Relaxed structures from a DFT study of interstitial Mn in ScAl7N8 (Cm)

They can include metastable forms and reference structures, such as a clean host or a free molecule. Learned potentials proposed many of the starting structures, and made any amorphous part.

A periodic cell (Al28MnN32Sc4, charge +3, atomic moments summing to 1.9 μB), relaxed in r2SCAN with forces of up to 0.14 eV/Å left:
65
Lattice="-5.0116 6.3218 5.4805 5.0116 6.3218 -5.4805 -5.0257 6.3218 -5.484" pbc="T T T"
Al 0.138 11.109 -8.182
N -0.592 9.465 -7.521
Al -2.424 12.638 -7.304
N -0.521 12.621 -7.307
Al -3.141 9.467 -7.153
N -2.948 6.316 -5.479
Al -0.011 6.356 -5.473
N 1.937 6.41 -5.528
Sc -0.026 9.466 -5.527
N 2.086 9.467 -5.509
N -2.948 12.617 -5.479
Al -0.011 12.577 -5.473
Sc -5.015 12.652 -5.457
Al -4.923 15.787 -5.511
N -3.014 15.788 -5.473
Sc -5.017 18.923 -5.456
Al -5.065 9.467 -5.332
N -3.116 9.467 -5.343
Al -2.427 14.192 -4.57
N -0.596 7.828 -4.49
N -5.618 7.938 -4.468
Al -2.476 7.875 -4.493
Al 2.541 7.928 -4.531
N -5.619 10.996 -4.468
Al -2.476 11.058 -4.493
N -0.596 11.104 -4.49
N -5.682 14.356 -4.436
N -5.683 17.218 -4.436
Mn -6.713 15.785 -3.518
N -3 4.707 -2.751
N 1.971 4.713 -2.769
Al 0.005 4.795 -2.763
N -3 14.227 -2.752
Al -4.975 7.904 -2.712
N -3.066 7.9 -2.674
Al 0.05 7.884 -2.738
N 1.949 7.866 -2.726
Al -4.976 11.03 -2.712
N -3.066 11.033 -2.674
Al 0.049 11.049 -2.739
Al -4.873 14.144 -2.701
Al -2.473 6.299 -1.86
N -0.589 6.319 -1.914
Al -7.51 9.467 -1.858
N -5.629 9.467 -1.934
Al -2.474 12.634 -1.86
N -0.59 12.614 -1.913
Al -2.379 3.145 -1.828
N -0.353 3.144 -1.804
Al -2.4 9.466 -1.806
N -0.503 9.466 -1.808
Al -7.436 12.617 -1.823
N -5.533 12.633 -1.826
N -3.074 6.201 -0.047
Sc -5.01 9.467 -0.011
N -2.887 9.466 0.128
Al -2.607 7.694 0.844
Al -2.608 11.239 0.842
Al -2.471 4.684 0.95
Al -7.439 11.063 0.912
N -5.555 7.775 0.961
N -5.555 11.158 0.962
Al -5.008 7.816 2.718
N -3.042 7.898 2.713
N -3.064 4.745 2.755

A periodic cell (Al28MnN32Sc4, charge +3, atomic moments summing to 3.7 μB), relaxed in r2SCAN with forces of up to 0.18 eV/Å left:
65
Lattice="-5.0116 6.3218 5.4805 5.0116 6.3218 -5.4805 -5.0257 6.3218 -5.484" pbc="T T T"
Al 0.153 11.145 -8.178
N -0.606 9.479 -7.529
N -0.523 12.638 -7.297
Al -2.428 12.652 -7.287
Al -3.029 9.479 -7.149
Sc -4.998 6.33 -5.469
N -2.93 6.328 -5.459
Al -0.019 6.367 -5.461
N 1.928 6.429 -5.514
Sc -0.03 9.478 -5.522
N 2.068 9.479 -5.495
Sc -4.997 12.627 -5.469
N -2.929 12.629 -5.46
Al -0.019 12.591 -5.462
Al -4.882 15.8 -5.54
N -2.995 15.8 -5.463
Al -5.053 9.479 -5.343
N -3.101 9.479 -5.338
Al -2.419 14.204 -4.552
N -0.592 7.844 -4.482
Al -2.469 7.888 -4.474
Al 2.54 7.947 -4.52
N -5.619 7.964 -4.457
N -5.619 10.993 -4.457
Al -2.469 11.069 -4.474
N -0.592 11.113 -4.482
N -5.637 14.313 -4.457
N -5.638 17.287 -4.457
Mn -6.604 15.8 -3.615
N -2.997 4.719 -2.736
N 1.938 4.746 -2.73
Al -0.002 4.796 -2.737
Al -4.976 7.921 -2.703
N -3.067 7.916 -2.658
Al 0.054 7.892 -2.733
N 1.953 7.881 -2.712
Al -4.976 11.037 -2.703
N -3.067 11.041 -2.658
Al 0.054 11.065 -2.734
Al -4.859 14.134 -2.697
N -2.997 14.238 -2.736
N -0.6 6.335 -1.914
Al -7.496 9.479 -1.851
N -5.62 9.479 -1.913
N -0.6 12.621 -1.914
Al -2.381 3.157 -1.809
N -0.396 3.156 -1.789
Al -2.473 6.314 -1.843
Al -2.387 9.479 -1.798
N -0.494 9.478 -1.811
Al -7.439 12.627 -1.806
N -5.534 12.641 -1.816
Al -2.473 12.643 -1.843
N -3.083 6.206 -0.033
Sc -4.99 9.479 0.004
N -2.848 9.479 0.152
Al -2.638 7.685 0.881
Al -7.431 11.075 0.928
Al -2.638 11.272 0.881
Al -2.471 4.689 0.96
N -5.545 7.794 0.975
N -5.545 11.163 0.975
Al -5.013 7.839 2.744
N -3.059 4.755 2.768
N -3.074 7.89 2.75

A periodic cell (Al28MnN32Sc4, charge +1), relaxed in r2SCAN with forces of up to 0.27 eV/Å left:
65
Lattice="-5.0116 6.3218 5.4805 5.0116 6.3218 -5.4805 -5.0257 6.3218 -5.484" pbc="T T T"
Al 0.045 11.086 -8.194
N -0.665 9.494 -7.381
Al -2.429 12.663 -7.306
N -0.529 12.657 -7.306
Al -2.616 9.494 -7.12
Sc -5.001 6.321 -5.471
N -2.925 6.338 -5.476
Al -0.021 6.362 -5.463
N 1.925 6.423 -5.509
Sc 0.02 9.493 -5.476
N 2.098 9.493 -5.485
N -2.925 12.649 -5.476
Al -0.02 12.625 -5.462
Sc -5.002 12.664 -5.471
Al -4.959 15.814 -5.497
N -3.032 15.815 -5.468
Al -5.04 9.493 -5.417
N -3.1 9.493 -5.358
N -0.601 7.837 -4.48
Al -2.474 7.895 -4.494
Al 2.554 7.947 -4.528
N -5.609 7.987 -4.48
N -5.609 11 -4.48
Al -2.474 11.092 -4.494
N -0.601 11.15 -4.48
Al -2.448 14.226 -4.546
N -5.647 14.322 -4.498
N -5.648 17.308 -4.499
N -3.072 4.725 -2.743
N 1.984 4.749 -2.73
Al 0.047 4.764 -2.729
Al -4.983 7.929 -2.723
N -3.073 7.919 -2.689
Al 0.037 7.893 -2.731
N 1.942 7.898 -2.723
Al -4.984 11.057 -2.723
N -3.074 11.07 -2.689
Al 0.036 11.095 -2.732
Al -4.967 14.224 -2.711
N -3.073 14.262 -2.744
Al -2.498 6.307 -1.857
N -0.608 6.322 -1.928
N -5.637 9.493 -1.933
Al -2.498 12.681 -1.856
N -0.609 12.665 -1.927
Al -2.421 3.171 -1.828
N -0.491 3.172 -1.814
Al -7.519 9.493 -1.844
Al -2.411 9.495 -1.819
N -0.507 9.494 -1.827
Al -7.442 12.645 -1.826
N -5.541 12.652 -1.825
N -3.086 6.242 -0.03
Sc -4.997 9.494 -0.004
N -2.907 9.493 0.036
Al -2.562 7.755 0.848
Al -2.561 11.231 0.846
Al -7.461 11.082 0.934
Al -2.458 4.718 0.951
N -5.568 7.817 0.987
N -5.57 11.17 0.987
Mn -1.696 9.493 1.847
N -3.029 7.916 2.749
N -3.07 4.766 2.757
Al -4.966 7.901 2.751

A periodic cell (Al28MnN32Sc4, charge +1, atomic moments summing to 1.9 μB), relaxed in r2SCAN with forces of up to 0.24 eV/Å left:
65
Lattice="-5.0116 6.3218 5.4805 5.0116 6.3218 -5.4805 -5.0257 6.3218 -5.484" pbc="T T T"
Al 0.068 11.131 -8.198
N -0.645 9.493 -7.443
Al -2.439 12.67 -7.297
N -0.535 12.668 -7.297
Al -2.642 9.49 -7.189
N -2.912 6.337 -5.465
Sc -4.984 6.363 -5.496
Al -0.027 6.36 -5.455
N 1.92 6.421 -5.502
Sc 0 9.493 -5.504
N 2.073 9.494 -5.486
Sc -4.987 12.628 -5.493
N -2.914 12.65 -5.466
Al -0.025 12.627 -5.456
Al -4.944 15.817 -5.514
N -3.029 15.815 -5.465
Al -5.028 9.494 -5.422
N -3.076 9.493 -5.394
N -0.595 7.845 -4.482
Al -2.468 7.901 -4.497
N -5.617 8.004 -4.475
Al 2.545 7.953 -4.527
N -5.616 10.984 -4.475
Al -2.468 11.086 -4.498
N -0.595 11.141 -4.484
Al -2.451 14.226 -4.54
N -5.609 14.256 -4.506
N -5.607 17.38 -4.51
Mn -6.586 15.819 -3.71
N -3.062 4.735 -2.733
Al 0.015 4.775 -2.724
N 1.933 4.784 -2.708
Al -4.989 7.937 -2.722
N -3.08 7.928 -2.691
Al 0.035 7.897 -2.731
N 1.94 7.904 -2.717
Al -4.989 11.049 -2.721
N -3.081 11.058 -2.692
Al 0.034 11.088 -2.733
Al -4.943 14.179 -2.715
N -3.062 14.252 -2.733
N -0.63 6.337 -1.936
N -5.637 9.493 -1.919
N -0.632 12.648 -1.938
Al -2.429 3.172 -1.823
N -0.505 3.171 -1.81
Al -2.503 6.322 -1.848
Al -7.516 9.492 -1.839
Al -2.414 9.493 -1.808
N -0.513 9.493 -1.826
Al -7.451 12.636 -1.815
N -5.546 12.64 -1.817
Al -2.504 12.664 -1.848
N -3.09 6.246 -0.02
Sc -4.982 9.494 0.002
N -2.878 9.494 0.071
Al -2.575 7.738 0.896
Al -7.462 11.082 0.941
Al -2.574 11.251 0.891
Al -2.466 4.712 0.953
N -5.573 7.822 0.985
N -5.573 11.165 0.986
N -3.071 4.759 2.763
Al -4.999 7.888 2.757
N -3.084 7.875 2.777

A periodic cell (Al28MnN32Sc4, charge -1, atomic moments summing to 1.9 μB), relaxed in r2SCAN with forces of up to 0.18 eV/Å left:
65
Lattice="-5.0116 6.3218 5.4805 5.0116 6.3218 -5.4805 -5.0257 6.3218 -5.484" pbc="T T T"
N -1.248 11.78 -9.308
Al 0.115 11.228 -8.128
N -0.671 9.526 -7.541
Al -2.318 12.545 -7.464
Al -2.602 9.454 -7.342
N -0.4 12.765 -7.13
Al -4.704 15.731 -5.713
Sc -0.055 9.457 -5.554
N -2.796 15.698 -5.571
Al -4.977 9.453 -5.481
N -3.027 9.451 -5.475
N 2.031 9.47 -5.489
N -2.884 12.599 -5.541
Sc -5.095 18.721 -5.38
N -0.636 7.794 -4.56
Al 2.589 7.868 -4.59
N -5.557 7.976 -4.552
Al -2.448 11.052 -4.571
Al -2.395 14.123 -4.573
N -5.552 14.312 -4.599
Al -2.509 7.856 -4.548
N -5.587 10.963 -4.549
N -0.561 11.117 -4.506
Mn -6.099 16.213 -4.095
Al 0.054 7.819 -2.833
N 1.971 7.834 -2.791
Al -4.956 7.92 -2.775
N -3.063 11.039 -2.754
Al 0.041 11.033 -2.75
Al -4.966 11.05 -2.796
Al -4.952 14.232 -2.809
N -3.071 14.22 -2.772
N -3.008 4.745 -2.698
Al -0.14 4.712 -2.692
N -3.063 7.93 -2.724
N 1.685 4.696 -2.58
N -0.665 6.337 -1.967
Al -7.436 9.423 -1.958
N -0.479 9.395 -1.967
N -5.585 9.496 -2.019
Al -2.526 12.621 -1.861
N -0.649 12.563 -1.893
N -5.584 12.65 -1.913
Al -2.466 3.126 -1.819
N -0.59 3.094 -1.805
Al -2.509 6.366 -1.81
Al -2.394 9.491 -1.811
Al -7.495 12.595 -1.833
Sc 0.064 6.305 -0.073
Al -5.103 12.653 -0.065
N -3.206 12.725 -0.09
Sc -5.07 9.412 -0.044
N -2.953 9.545 0.047
N -7.97 12.586 0.001
Al -4.928 6.324 0.122
N -2.998 6.326 0.053
Al -2.443 4.709 0.918
Al -7.512 11.009 0.912
Al -2.471 7.911 0.978
N -5.574 11.128 0.952
Al -2.916 11.257 1.039
N -5.548 7.78 1.075
N -3.059 4.71 2.731
Al -5.003 7.823 2.83
N -3.109 7.823 2.792

A periodic cell (Al28MnN32Sc4, charge -3), relaxed in r2SCAN with forces of up to 0.20 eV/Å left:
65
Lattice="-5.0116 6.3218 5.4805 5.0116 6.3218 -5.4805 -5.0257 6.3218 -5.484" pbc="T T T"
N -1.299 11.856 -9.164
Al 0.118 11.227 -8.136
Al -2.55 9.483 -7.509
N -0.612 9.55 -7.545
Al -2.273 12.538 -7.503
Al 2.521 9.443 -7.276
N -0.326 12.822 -7.098
Al -4.716 15.754 -5.725
Sc -0.078 9.458 -5.571
N -2.839 12.597 -5.553
N -2.79 15.674 -5.589
Al -4.949 9.449 -5.502
N -2.995 9.457 -5.528
N 2.028 9.457 -5.463
Sc -5.154 18.651 -5.333
N -5.504 14.274 -4.653
N -0.63 7.767 -4.576
Al 2.596 7.844 -4.581
Al -2.506 7.857 -4.579
N -5.554 7.988 -4.556
N -5.575 10.959 -4.568
Al -2.428 11.049 -4.597
Al -2.402 14.119 -4.574
N -0.545 11.131 -4.496
Mn -6.058 16.169 -4.098
Al 0.051 7.813 -2.849
N 1.971 7.844 -2.789
Al -4.942 7.938 -2.785
N -3.054 7.954 -2.75
N -3.063 11.044 -2.774
Al -4.966 11.065 -2.816
N -3.075 14.209 -2.764
Al -4.963 14.258 -2.848
Al -0.211 4.725 -2.707
N -2.98 4.753 -2.651
Al 0.043 11.035 -2.738
N 1.589 4.755 -2.526
N -0.71 6.363 -1.986
Al -7.427 9.417 -1.958
N -0.479 9.387 -2.001
N -5.58 9.515 -2.032
N -0.663 12.555 -1.88
N -5.588 12.657 -1.918
N -0.616 3.09 -1.799
Al -2.539 6.393 -1.788
Al -2.384 9.499 -1.817
Al -7.51 12.593 -1.811
Al -2.531 12.61 -1.849
Sc 0.104 6.294 -0.125
Al -5.096 12.619 -0.061
N -3.194 12.668 -0.069
Sc -5.071 9.405 -0.041
N -2.953 9.53 0.028
N -8.003 12.59 0.006
N -2.98 6.348 0.094
Al -4.906 6.344 0.15
Al -2.433 4.711 0.919
Al -7.609 10.991 0.921
N -5.648 11.108 0.936
Al -2.436 7.956 1.036
N -5.559 7.789 1.099
Al -2.851 11.183 1.108
N -3.053 4.704 2.738
N -3.154 7.781 2.822
Al -5.024 7.818 2.855

A periodic cell (Al28MnN32Sc4, charge -3, atomic moments summing to 1.4 μB), relaxed in r2SCAN with forces of up to 0.32 eV/Å left:
65
Lattice="-5.0116 6.3218 5.4805 5.0116 6.3218 -5.4805 -5.0257 6.3218 -5.484" pbc="T T T"
N -1.255 11.871 -9.116
Al 0.13 11.308 -8.034
N -0.598 9.556 -7.479
Al -2.293 12.535 -7.521
Al -2.567 9.502 -7.439
N -0.346 12.879 -7.055
Al -4.72 15.755 -5.741
N -2.872 12.586 -5.57
N -2.787 15.644 -5.612
Sc -0.039 9.445 -5.523
N 2.042 9.447 -5.466
Al -4.96 9.452 -5.496
N -2.999 9.459 -5.52
Sc -5.148 18.643 -5.324
Al -2.505 7.844 -4.597
N -0.626 7.757 -4.572
Al 2.602 7.817 -4.585
N -5.556 7.988 -4.561
N -5.58 10.964 -4.569
Al -2.431 11.056 -4.606
Al -2.414 14.098 -4.572
N -5.521 14.311 -4.611
N -0.546 11.139 -4.498
Mn -5.858 16.199 -3.972
Al 0.048 7.81 -2.845
N 1.957 7.839 -2.804
Al -4.945 7.949 -2.79
N -3.054 7.934 -2.782
N -3.06 11.048 -2.792
Al -4.963 11.066 -2.82
Al -4.949 14.234 -2.798
N -3.069 14.199 -2.752
Al -0.191 4.723 -2.728
Al 0.036 11.042 -2.74
N 1.615 4.719 -2.6
N -2.995 4.763 -2.625
N -5.607 9.525 -2.071
N -0.683 6.355 -1.975
Al -7.444 9.417 -1.988
N -0.501 9.391 -1.999
N -5.579 12.646 -1.906
N -0.637 12.563 -1.881
Al -2.477 3.121 -1.801
N -0.604 3.099 -1.797
Al -2.515 6.399 -1.795
Al -2.432 9.483 -1.845
Al -7.502 12.611 -1.834
Al -2.509 12.597 -1.846
Sc 0.072 6.314 -0.091
Sc -5.207 9.402 -0.056
N -3.132 9.455 -0.099
N -3.166 12.623 -0.061
N -8.006 12.607 -0.029
Al -5.081 12.593 -0.041
N -2.966 6.348 0.084
Al -4.891 6.363 0.173
Al -2.431 4.714 0.914
Al -7.664 10.999 0.914
N -5.709 11.119 0.949
Al -2.45 8.016 0.958
Al -2.739 11.065 1.039
N -5.579 7.777 1.125
N -3.064 4.716 2.726
N -3.107 7.833 2.781
Al -5.001 7.832 2.855

A periodic cell (Al28MnN32Sc4, charge +5, atomic moments summing to 2 μB), relaxed in r2SCAN with forces of up to 0.20 eV/Å left:
65
Lattice="-5.0116 6.3218 5.4805 5.0116 6.3218 -5.4805 -5.0257 6.3218 -5.484" pbc="T T T"
Al 0.091 11.067 -8.18
N -0.722 9.412 -7.537
Al -2.464 12.635 -7.3
N -0.561 12.589 -7.339
Al -2.742 9.493 -7.117
Al -4.749 15.807 -5.592
N 1.951 6.381 -5.493
Sc -0.041 9.443 -5.511
N 2.041 9.458 -5.482
Al -0.094 12.476 -5.526
N -2.926 12.626 -5.451
N -2.852 15.791 -5.478
Al -0.001 6.361 -5.442
Al -5.036 9.458 -5.379
Sc -5.044 12.654 -5.449
Sc -5.048 18.89 -5.434
N -3.09 9.461 -5.342
N -0.609 7.824 -4.476
N -5.61 7.931 -4.481
Al -2.492 7.859 -4.474
Al 2.54 7.923 -4.525
N -5.614 10.98 -4.478
Al -2.499 11.047 -4.46
N -0.625 11.069 -4.474
Al -2.375 14.165 -4.538
N -5.705 17.11 -4.455
N -5.405 14.428 -4.426
Mn -6.585 15.572 -3.762
N -3.057 4.695 -2.734
N 1.953 4.693 -2.718
Al 0.011 4.75 -2.694
Al -4.972 7.875 -2.727
N -3.072 7.887 -2.659
Al 0.038 7.859 -2.729
N 1.938 7.857 -2.723
Al -4.966 11.028 -2.73
Al 0.05 11.05 -2.74
N -2.946 14.211 -2.721
N -3.06 11.009 -2.641
Al -4.805 14.106 -2.627
N -5.633 9.454 -1.993
N -0.609 6.305 -1.891
Al -7.5 9.462 -1.921
N -0.58 12.612 -1.898
Al -2.4 3.161 -1.791
N -0.479 3.158 -1.775
Al -2.499 6.292 -1.829
Al -2.392 9.432 -1.786
N -0.48 9.461 -1.801
Al -7.434 12.614 -1.815
N -5.519 12.615 -1.804
Al -2.464 12.597 -1.817
Sc -5.132 9.549 -0.057
N -3.124 6.188 -0.034
N -7.986 12.63 0.007
N -2.928 9.424 0.159
Al -2.484 4.691 0.945
Al -3.337 7.717 0.892
Al -2.698 11.203 0.916
N -5.359 7.758 0.976
Al -7.427 11.104 0.96
N -5.541 11.185 1.014
N -3.02 7.935 2.737
N -3.062 4.756 2.756
Al -5.048 7.883 2.851

A periodic cell (Al28MnN32Sc4, charge +5, atomic moments summing to 3.6 μB), relaxed in r2SCAN with forces of up to 0.13 eV/Å left:
65
Lattice="-5.0116 6.3218 5.4805 5.0116 6.3218 -5.4805 -5.0257 6.3218 -5.484" pbc="T T T"
Al 0.082 11.056 -8.178
N -0.726 9.414 -7.521
Al -2.551 15.779 -7.399
Al -2.46 12.628 -7.299
N -0.561 12.588 -7.333
Al -2.721 9.483 -7.094
Al -4.768 15.789 -5.557
N 1.951 6.389 -5.499
Sc -0.03 9.44 -5.498
N 2.045 9.459 -5.48
Al -0.088 12.48 -5.52
N -2.846 15.794 -5.486
Al 0.011 6.366 -5.448
Al -5.033 9.452 -5.377
N -2.924 12.623 -5.448
Sc -5.045 12.659 -5.43
Sc -5.037 18.884 -5.441
N -3.095 9.456 -5.329
N -0.605 7.812 -4.47
N -5.611 7.928 -4.475
Al -2.484 7.855 -4.469
Al 2.539 7.923 -4.525
N -5.624 10.965 -4.454
Al -2.489 11.044 -4.458
N -0.621 11.072 -4.472
Al -2.376 14.169 -4.534
N -5.71 17.119 -4.454
N -5.431 14.421 -4.418
N -3.063 4.691 -2.734
Al 0.029 4.738 -2.681
N 1.971 4.674 -2.729
Al -4.942 7.826 -2.744
Al 0.033 7.849 -2.72
N 1.934 7.847 -2.724
N -3.06 7.88 -2.651
Al -4.925 11.081 -2.737
Al 0.046 11.054 -2.732
Al -4.803 14.131 -2.651
N -2.944 14.216 -2.722
N -3.046 11.017 -2.636
N -5.651 9.448 -2.09
N -0.596 6.289 -1.878
N -0.568 12.621 -1.897
Al -2.396 3.155 -1.792
N -0.478 3.157 -1.769
Al -2.488 6.277 -1.82
Al -2.383 9.436 -1.779
N -0.47 9.457 -1.79
Al -7.432 12.614 -1.822
N -5.516 12.625 -1.802
Al -2.446 12.619 -1.822
Sc -5.181 9.576 -0.097
N -3.131 6.186 -0.033
N -7.975 12.627 0.009
N -2.971 9.443 0.132
Al -3.342 7.73 0.867
Al -2.684 11.209 0.895
Al -2.494 4.691 0.951
N -5.362 7.79 0.958
Al -7.437 11.098 0.967
N -5.538 11.171 1.021
Mn -1.618 9.268 1.744
N -3.022 7.938 2.729
N -3.066 4.754 2.758
Al -5.034 7.89 2.845

A periodic cell (Al28MnN32Sc4, charge -2, atomic moments summing to 0.8 μB), relaxed in r2SCAN with forces of up to 0.22 eV/Å left:
65
Lattice="-5.0116 6.3218 5.4805 5.0116 6.3218 -5.4805 -5.0257 6.3218 -5.484" pbc="T T T"
N -1.288 11.856 -9.195
Al 0.094 11.233 -8.134
N -0.662 9.544 -7.545
Al -2.277 12.539 -7.507
Al -2.596 9.483 -7.376
N -0.346 12.808 -7.103
Al -4.722 15.745 -5.704
Sc -0.059 9.454 -5.564
N -2.85 12.595 -5.553
N -2.803 15.683 -5.58
Al -4.97 9.451 -5.487
N -3.015 9.455 -5.489
N 2.031 9.459 -5.482
Sc -5.145 18.673 -5.35
N -0.635 7.78 -4.568
Al -2.511 7.852 -4.56
Al 2.595 7.852 -4.582
N -5.556 7.985 -4.551
N -5.58 10.96 -4.557
Al -2.433 11.054 -4.578
Al -2.395 14.122 -4.577
N -5.538 14.273 -4.628
N -0.55 11.118 -4.495
Mn -6.081 16.175 -4.087
Al 0.05 7.815 -2.837
N 1.967 7.844 -2.79
Al -4.947 7.934 -2.777
N -3.058 11.043 -2.759
Al -4.964 11.062 -2.805
Al -4.965 14.246 -2.833
N -3.077 14.213 -2.771
N -3.013 4.744 -2.685
Al -0.178 4.717 -2.709
N -3.056 7.946 -2.737
Al 0.047 11.034 -2.738
N 1.632 4.717 -2.561
N -0.694 6.343 -1.982
Al -7.433 9.423 -1.954
N -0.476 9.391 -1.977
N -5.581 9.511 -2.021
Al -2.52 12.62 -1.859
N -0.643 12.569 -1.89
N -5.586 12.656 -1.913
Al -2.479 3.122 -1.817
N -0.603 3.094 -1.801
Al -2.534 6.372 -1.809
Al -2.382 9.495 -1.813
Al -7.501 12.604 -1.825
Sc 0.094 6.292 -0.105
Al -5.094 12.635 -0.064
N -3.192 12.691 -0.083
Sc -5.06 9.408 -0.042
N -2.936 9.531 0.046
N -8.002 12.591 -0.001
Al -4.919 6.33 0.14
N -2.993 6.318 0.065
Al -2.436 4.703 0.917
Al -7.566 10.999 0.908
N -5.622 11.118 0.937
Al -2.449 7.9 0.969
N -5.549 7.786 1.088
Al -2.858 11.224 1.069
N -3.052 4.713 2.734
Al -5.002 7.83 2.838
N -3.105 7.83 2.787

A periodic cell (Al28MnN32Sc4, charge -2, atomic moments summing to 2.7 μB), relaxed in r2SCAN with forces of up to 0.18 eV/Å left:
65
Lattice="-5.0116 6.3218 5.4805 5.0116 6.3218 -5.4805 -5.0257 6.3218 -5.484" pbc="T T T"
N -1.268 11.821 -9.242
Al 0.128 11.237 -8.094
N -0.644 9.52 -7.474
Al -2.3 12.524 -7.504
Al -2.586 9.446 -7.356
N -0.381 12.789 -7.108
Al -4.679 15.818 -5.714
N -2.88 12.585 -5.56
N -2.751 15.657 -5.586
Al -4.97 9.457 -5.485
N -3.021 9.46 -5.484
Sc -0.026 9.459 -5.513
N 2.056 9.463 -5.482
Sc -5.104 18.654 -5.375
N -0.628 7.792 -4.55
Al 2.614 7.844 -4.59
Al -2.503 7.865 -4.56
N -5.538 7.979 -4.561
N -5.575 10.976 -4.561
Al -2.441 11.052 -4.581
Al -2.397 14.098 -4.575
N -5.55 14.344 -4.599
N -0.554 11.126 -4.486
Mn -6.083 16.245 -4.053
Al 0.057 7.818 -2.826
N 1.972 7.827 -2.8
Al -4.945 7.923 -2.786
N -3.063 11.039 -2.767
Al -4.962 11.055 -2.807
Al -4.962 14.246 -2.803
N -3.079 14.215 -2.774
N -2.997 4.749 -2.679
Al -0.153 4.708 -2.704
N -3.055 7.926 -2.741
Al 0.047 11.035 -2.721
N 1.67 4.674 -2.603
N -5.59 9.501 -2.051
N -0.66 6.336 -1.966
Al -7.436 9.41 -1.976
N -0.492 9.389 -1.968
N -5.579 12.648 -1.916
Al -2.529 12.616 -1.863
N -0.66 12.566 -1.888
Al -2.467 3.121 -1.819
N -0.594 3.093 -1.804
Al -2.503 6.373 -1.807
Al -2.415 9.483 -1.812
Al -7.493 12.596 -1.832
Sc 0.065 6.333 -0.073
Al -5.115 12.645 -0.057
N -3.207 12.709 -0.092
Sc -5.164 9.406 -0.049
N -3.061 9.501 -0.015
N -7.947 12.622 -0.011
Al -4.911 6.331 0.14
N -2.983 6.332 0.061
Al -2.427 4.714 0.915
Al -7.577 11.014 0.891
Al -2.478 7.952 0.974
N -5.614 11.134 0.953
Al -2.912 11.207 1.003
N -5.555 7.764 1.097
N -3.051 4.707 2.724
Al -5.005 7.82 2.842
N -3.116 7.814 2.794

A periodic cell (Al28MnN32Sc4, atomic moments summing to 2.7 μB), relaxed in r2SCAN with forces of up to 0.19 eV/Å left:
65
Lattice="-5.0116 6.3218 5.4805 5.0116 6.3218 -5.4805 -5.0257 6.3218 -5.484" pbc="T T T"
Al 0.062 11.128 -8.188
N -0.621 9.493 -7.332
Al -2.441 12.667 -7.299
N -0.536 12.676 -7.298
Al -2.615 9.493 -7.221
N -2.902 6.339 -5.471
Sc -4.975 6.385 -5.513
N 1.919 6.393 -5.486
Sc 0.019 9.493 -5.451
N 2.093 9.493 -5.475
Sc -4.976 12.602 -5.512
N -2.902 12.648 -5.472
Al -0.028 12.637 -5.45
Al -4.931 15.815 -5.538
N -3.021 15.815 -5.472
Al -0.028 6.35 -5.45
Al -5.035 9.493 -5.428
N -3.086 9.494 -5.41
N -5.576 14.213 -4.554
N -5.576 17.417 -4.555
N -0.601 7.825 -4.471
Al -2.467 7.904 -4.511
Al 2.545 7.939 -4.525
N -5.625 8.011 -4.472
N -5.624 10.975 -4.472
Al -2.467 11.084 -4.511
N -0.601 11.161 -4.472
Al -2.466 14.22 -4.537
Mn -6.384 15.815 -3.685
N -3.068 4.739 -2.726
Al 0.006 4.777 -2.727
N 1.908 4.804 -2.697
Al -4.992 7.939 -2.729
N -3.088 7.928 -2.705
Al 0.022 7.89 -2.726
N 1.931 7.904 -2.714
Al -4.993 11.048 -2.728
N -3.088 11.059 -2.706
Al 0.022 11.096 -2.727
Al -4.95 14.18 -2.706
N -3.068 14.249 -2.725
N -0.651 6.334 -1.945
N -5.644 9.493 -1.929
N -0.652 12.652 -1.946
Al -2.442 3.172 -1.816
N -0.518 3.171 -1.815
Al -2.514 6.331 -1.839
Al -7.517 9.493 -1.848
Al -2.436 9.494 -1.809
N -0.525 9.494 -1.84
Al -7.454 12.641 -1.818
N -5.548 12.633 -1.817
Al -2.515 12.656 -1.84
N -3.092 6.272 -0.006
Sc -5.008 9.494 0.001
N -2.928 9.493 0.032
Al -2.543 7.788 0.905
Al -7.478 11.088 0.943
Al -2.543 11.199 0.904
Al -2.466 4.726 0.955
N -5.592 7.824 0.99
N -5.593 11.163 0.99
N -3.08 4.76 2.767
Al -5.005 7.886 2.753
N -3.103 7.861 2.784

A periodic cell (Al28MnN32Sc4, charge +2, atomic moments summing to 0.9 μB), relaxed in r2SCAN with forces of up to 0.22 eV/Å left:
65
Lattice="-5.0116 6.3218 5.4805 5.0116 6.3218 -5.4805 -5.0257 6.3218 -5.484" pbc="T T T"
Al 0.069 11.112 -8.18
N -0.68 9.493 -7.437
Al -2.433 12.667 -7.304
N -0.532 12.659 -7.304
Al -2.665 9.493 -7.11
Sc -5.01 6.314 -5.465
N -2.939 6.337 -5.474
Al -0.018 6.367 -5.464
N 1.933 6.431 -5.516
Sc 0.006 9.493 -5.49
N 2.081 9.493 -5.491
N -2.939 12.65 -5.474
Al -0.018 12.62 -5.464
Sc -5.01 12.673 -5.464
Al -4.929 15.815 -5.521
N -3.015 15.815 -5.473
Al -5.038 9.493 -5.41
N -3.093 9.493 -5.349
N -0.6 7.843 -4.485
Al -2.475 7.894 -4.487
N -5.607 7.982 -4.483
Al 2.552 7.953 -4.531
N -5.607 11.005 -4.483
Al -2.476 11.093 -4.487
N -0.6 11.143 -4.486
Al -2.439 14.224 -4.547
N -5.662 14.362 -4.473
N -5.662 17.269 -4.474
N -3.059 4.73 -2.743
N 1.985 4.735 -2.741
Al 0.036 4.766 -2.727
Al -4.98 7.932 -2.723
N -3.07 7.918 -2.681
Al 0.043 7.895 -2.736
N 1.945 7.896 -2.726
Al -4.979 11.054 -2.722
N -3.07 11.069 -2.681
Al 0.043 11.091 -2.737
Al -4.942 14.196 -2.699
N -3.059 14.258 -2.743
Al -2.486 6.31 -1.857
N -0.596 6.325 -1.92
Al -7.513 9.493 -1.855
N -5.633 9.493 -1.938
Al -2.486 12.677 -1.858
N -0.596 12.661 -1.921
Al -2.412 3.172 -1.828
N -0.482 3.171 -1.81
Al -2.409 9.493 -1.818
N -0.506 9.493 -1.824
Al -7.444 12.641 -1.823
N -5.543 12.649 -1.823
N -3.079 6.235 -0.035
Sc -5.014 9.494 -0.011
N -2.908 9.494 0.063
Al -2.601 7.742 0.844
Al -2.601 11.246 0.844
Al -2.459 4.712 0.949
Al -7.45 11.084 0.934
N -5.56 7.812 0.986
N -5.56 11.175 0.986
Mn -1.711 9.494 1.844
N -3.026 7.93 2.74
N -3.066 4.769 2.754
Al -4.975 7.899 2.754
